DFT results

compound, space group, case, functional, result
IrSi2, Fm-3m, -, r²SCAN, weighted surface energy of the Wulff shape 1.13 J/m²; flatness of the equilibrium crystal shape 1; equilibrium crystal shape (ECS) elongation 1; formation energy at a particle size of 5 nm -0.382 eV per atom
PtK2O2, I4/mmm, -, r²SCAN+rVV10, cell volume per atom 20.3 Å³ per atom
Ni8Fe7Ge8, F-43m, compare: mixture, PBEsol against the same mixture relaxed again, formation energy with respect to competing phases (PBEsol) 242 meV per atom
NaTl2BaB3O9, R3, -, DD-RSH-CAM with spin-orbit coupling, calculated band gap Eg 3.81 eV